DFT results

* WMoS2Se2 (#156), neutral missing Mo atom (next to 3 S and 3 Se), 36-atom cell: PBE+D3(BJ) mean outward relaxation of the nearest neighbours around the defect -0.012 Å, greatest distance moved by any host atom 0.139 Å